Mn2Au [I4/mmm], (101) surface, ending in Mn over Au; r2SCAN; work function Φ: 3.52 eV